| Formula | Symmetry | System | Method | Remark | Result |
|---|---|---|---|---|---|
| K₃O₁₄V₅ | #157 | tantalum incorporated on the vanadium sublattice (Ta_V) (4-fold site), substituted fraction x = 1/10 | r2SCAN+rVV10 | - | computed largest spacing between adjacent energy levels near the Fermi level 2.358 eV; computed energy gap between occupied and unoccupied states 2.358 eV |
| Au4Cu5Zn | C2/m | - | BLYP | doubtful: it includes the strain energy of another functional's geometry | enthalpy of formation 0.01 eV per atom |